Relaxed structures from a DFT study of O on Se's site at the I2 stacking fault on (0001) in CdSe (P63mc)

They can include metastable forms, forms that only their symmetry keeps from distorting, and reference structures, such as a clean host or a free molecule. Many lattices were held, and may come from another functional. Learned potentials proposed many of the starting structures, and made any amorphous part.

A periodic cell with the fault and a point defect at one site (96 Cd, 1 O and 95 Se atoms), relaxed in r2SCAN:
192
Lattice="13.0401 -7.5287 0 0 15.0574 0 -2.1733 -1.2548 28.355" pbc="T T T"
Se 6.506 -3.754 2.648
Se 10.856 -3.756 2.645
Se 0.061 0.034 2.557
Se 4.289 0.035 2.554
Se 8.679 0.011 2.648
Se 2.175 3.697 2.554
Se 6.535 3.772 2.644
Se 10.885 3.774 2.648
Se 0.001 7.511 2.648
Se 4.349 7.51 2.647
Se 8.711 7.539 2.648
Se 2.176 11.279 2.645
Cd 10.913 -6.278 3.486
Cd 4.331 -2.467 3.485
Cd 8.684 -2.501 3.53
Cd 6.476 1.25 3.486
Cd 10.868 1.255 3.519
Cd 0.029 4.984 3.486
Cd 4.322 4.984 3.485
Cd 8.707 5.027 3.529
Cd 2.176 8.77 3.529
Cd 6.522 8.784 3.518
Cd 0.02 12.589 3.486
Cd 2.176 1.256 3.609
Se 10.88 -6.277 6.162
Se 4.348 -2.495 6.162
Se 8.697 -2.507 6.195
Se 2.176 1.258 6.247
Se 6.511 1.251 6.162
Se 10.869 1.257 6.187
Se 0.013 5.014 6.162
Se 4.339 5.015 6.162
Se 8.694 5.021 6.195
Se 2.176 8.787 6.195
Se 6.522 8.786 6.186
Se 0.004 12.562 6.162
Cd 6.513 -3.758 7.064
Cd 10.879 -3.768 7.057
Cd -0.009 -0.004 7.093
Cd 4.362 -0.005 7.094
Cd 8.688 0.009 7.067
Cd 2.177 3.781 7.095
Cd 6.511 3.76 7.058
Cd 10.878 3.771 7.064
Cd 0.001 7.521 7.064
Cd 4.351 7.521 7.067
Cd 8.703 7.537 7.064
Cd 2.176 11.307 7.057
Se 6.519 -3.761 9.734
Se 10.868 -3.761 9.729
Se 8.692 0.006 9.737
Se 6.52 3.767 9.73
Se 10.872 3.767 9.734
Se 0 7.529 9.734
Se 4.35 7.528 9.737
Se 8.696 7.535 9.734
Se 2.175 11.295 9.729
Se -0.002 0 9.756
Se 4.353 0.001 9.757
Se 2.176 3.771 9.757
Cd 10.863 -6.265 10.628
Cd 4.346 -2.513 10.628
Cd 8.693 -2.506 10.618
Cd 2.175 1.257 10.628
Cd 6.525 1.264 10.633
Cd 10.869 1.257 10.622
Cd -0.005 5.024 10.628
Cd 4.355 5.023 10.633
Cd 8.696 5.023 10.613
Cd 2.175 8.785 10.618
Cd 6.521 8.787 10.622
Cd 0.004 12.544 10.629
Se 10.864 -6.269 13.294
Se 4.346 -2.51 13.294
Se 8.69 -2.509 13.288
Se 2.175 1.257 13.296
Se 6.522 1.262 13.299
Se 10.87 1.255 13.291
Se -0.002 5.021 13.294
Se 4.352 5.02 13.3
Se 8.695 5.021 13.282
Se 2.171 8.783 13.288
Se 6.52 8.788 13.291
Se 0.001 12.545 13.294
Cd 8.692 -5.016 14.188
Cd 2.173 -1.253 14.179
Cd 6.518 -1.251 14.178
Cd 10.862 -1.256 14.179
Cd 0 2.511 14.18
Cd 4.345 2.511 14.192
Cd 8.7 2.515 14.179
Cd 2.174 6.273 14.178
Cd 6.527 6.279 14.179
Cd 10.867 6.276 14.173
Cd 0.001 10.038 14.189
Cd 4.342 10.037 14.179
Se 2.169 -1.254 16.846
Se 6.511 -1.25 16.847
Se 10.863 -1.263 16.847
Se -0.002 2.507 16.846
Se 8.7 2.514 16.847
Se 2.172 6.265 16.847
Se 6.527 6.279 16.847
Se 10.868 6.275 16.841
Se 4.338 10.041 16.847
Se 8.696 -5.021 16.857
Se 4.342 2.507 16.86
Se -0.001 10.042 16.857
Cd 6.516 -3.763 17.728
Cd -0.002 -0.001 17.737
Cd 8.691 0.001 17.726
Cd 6.521 3.766 17.728
Cd -0.002 7.526 17.728
Cd 4.345 7.528 17.726
Cd 10.872 -3.77 17.753
Cd 4.336 -0.004 17.754
Cd 2.164 3.758 17.753
Cd 10.868 3.775 17.752
Cd 8.702 7.525 17.752
Cd 2.171 11.301 17.753
Se 6.515 -3.765 20.396
Se 10.887 -3.781 20.423
Se -0.002 -0.002 20.405
Se 4.319 -0.014 20.424
Se 8.691 -0.001 20.394
Se 2.147 3.748 20.424
Se 6.52 3.764 20.396
Se 10.866 3.791 20.422
Se -0.003 7.524 20.396
Se 4.345 7.527 20.394
Se 8.716 7.515 20.422
Se 2.169 11.319 20.423
Cd 8.69 -5.02 21.272
Cd 6.514 -1.252 21.279
Cd 10.862 -1.262 21.279
Cd 4.345 2.508 21.272
Cd 8.697 2.51 21.278
Cd 2.173 6.267 21.278
Cd 6.522 6.277 21.278
Cd -0.003 10.036 21.273
Cd 4.338 10.038 21.278
Cd 2.14 -1.239 21.367
Cd -0.003 2.472 21.367
Cd 10.895 6.29 21.366
Se 8.683 -5.015 23.936
Se 10.859 -1.27 23.946
Se 6.511 -1.244 23.946
Se 4.355 2.514 23.936
Se 8.707 2.508 23.945
Se 2.179 6.259 23.945
Se 6.527 6.285 23.945
Se -0.001 10.026 23.936
Se 4.331 10.037 23.945
Se 2.104 -1.217 24.047
Se -0.001 2.428 24.047
Se 10.933 6.311 24.046
Cd 6.509 -3.76 24.809
Cd 10.864 -3.778 24.827
Cd 4.337 0.006 24.828
Cd 8.692 -0.002 24.838
Cd 2.174 3.751 24.827
Cd 6.53 3.769 24.809
Cd 10.877 3.765 24.829
Cd -0.001 7.515 24.81
Cd 4.346 7.527 24.838
Cd 8.701 7.535 24.828
Cd 2.161 11.294 24.829
Cd -0.003 -0.004 25.212
Se 10.926 -3.868 27.487
Se 6.498 -3.752 27.472
O 0 -0.001 27.481
Se 4.229 -0.001 27.487
Se 8.694 -0.001 27.503
Se 2.115 3.661 27.487
Se 6.543 3.776 27.472
Se 10.927 3.866 27.488
Se 0.001 7.501 27.473
Se 4.348 7.528 27.502
Se 8.813 7.527 27.487
Se 2.115 11.394 27.488
Cd -1.859 -1.075 28.227
Cd 1.861 -1.074 28.222
Cd 0 2.147 28.223
Cd 4.292 -4.977 28.339
Cd 8.677 -5.012 28.334
Cd 6.456 -1.229 28.339
Cd 4.364 2.518 28.334
Cd 8.75 2.551 28.339
Cd -2.164 6.203 28.339
Cd 2.166 6.203 28.338
Cd 6.586 6.299 28.338
Cd 0 10.018 28.334
